free-standing (001) slab of polar orthorhombic (Pca21) Hf₀.₅Zr₀.₅O₂ with 6 cation layers, polar axis c, Hf and Zr in alternate planes, with 2 HF taken up on each face per 26 Å² cell, faces named by its polarization as cut by PBEsol on r2SCAN+rVV10 geometries (remark: not checked against measurements) → parent bulk phase energy with the monoclinic (P21/c) bulk set to zero 55.8 meV per cation
free-standing (011) slab of polar orthorhombic (Pca21) ZrO₂ with 4 cation layers, polar axis c, 1×2 cell, with 1 × (O²⁻ added on the positive face and O²⁻ taken off on the negative face) per 76 Å² cell, faces named by its polarization as cut by HSE06 on r2SCAN+rVV10 geometries (remark: not checked against measurements) → parent bulk phase energy with the monoclinic (P21/c) bulk set to zero 62.7 meV per cation